Computed values

| Compound | Theory | Result |
|---|---|---|
| oxygen adsorbed on a single atomic layer of hafnium on scandium (0001) | the mean of r2SCAN and BEEF-vdW | energy of adsorption of oxygen at 1/4 ML surface coverage -6.61 eV; adsorption-induced work-function shift ΔΦ at θ = 1/4 ML -0.19 eV; out-of-plane O vibration frequency at 1/4 monolayer 401 cm⁻¹; swap energy of the two topmost layers of the oxygen-covered surface -0.48 eV/atom |
| Al in a void on the film side of the a-Ti0.50Si0.50/Si interface (wide sample 3, site 1, coordinated by 2 Ti and 6 Si) | r2SCAN (VASP, relaxed) | ΔE_seg (bulk reference) -0.588 eV; change in electron Schottky barrier height 0.0135 eV; volume change on adding the dopant 16.7 Å³ |